{"formula": "LiScIrSb", "sg": "No. 216", "xc": "vdW-DF3-opt1", "ΔEf [eV/atom]": -0.8}
{"formula": "MgY₃C", "sg": "No. 221", "xc": "HSE06", "remark": "doubtful: it includes the strain energy of another functional's geometry", "ΔEf [eV/atom]": -0.3}
{"formula": "SrMgCu₂", "sg": "No. 166", "xc": "BEEF-vdW", "ΔEf [eV/atom]": -0.1}
{"formula": "Sc₂GaAlN₄", "sg": "No. 123", "xc": "WC", "ΔEf [eV/atom]": -1.6}
{"formula": "luzonite Cu₃AsS₄", "xc": "GGA-PBEsol", "ΔEf [eV/atom]": -0.3, "measured": "Cu3AsS4 (enargite, Pmn21): formation enthalpy -179 kJ/mol (298.15 K)"}
{"formula": "K₂SeI₄", "sg": "No. 139", "xc": "LAK", "ΔEf [eV/atom]": -1.1}
{"formula": "Ti₂Ge", "sg": "No. 139", "xc": "LDA", "remark": "doubtful: it includes the strain energy of another functional's geometry", "ΔEf [eV/atom]": -0.6}
{"formula": "Nb₃VZn₂C₂", "sg": "No. 156", "xc": "SevenNet-0 (machine-learned potential)", "ΔEf [eV/atom]": -0.4}
{"formula": "Cd₄S₃Te", "sg": "No. 31", "xc": "r²SCAN", "ΔEf [eV/atom]": -0.7}
{"formula": "YNiGa₂", "sg": "No. 166", "xc": "PET-OMat-S (machine-learned potential)", "ΔEf [eV/atom]": -0.6}
{"formula": "Cs₂PdH₂", "sg": "No. 139", "xc": "GGA-PBEsol", "ΔEf [eV/atom]": -0.3}
{"formula": "CuBSSe", "sg": "No. 9", "xc": "HSE06", "ΔEf [eV/atom]": -0.3}
{"formula": "CuZnHgBSe₄", "sg": "No. 82", "xc": "GGA-PBEsol", "ΔEf [eV/atom]": -0.3}
{"formula": "SnSi₉", "sg": "No. 44", "xc": "PET-OMAD-S (machine-learned potential)", "ΔEf [eV/atom]": 0.0}
{"formula": "ZrClBr₂", "sg": "No. 40", "xc": "rVV10", "ΔEf [eV/atom]": -1.8}
{"formula": "KAlSi", "sg": "No. 194", "xc": "GGA-PBEsol", "ΔEf [eV/atom]": 0.0}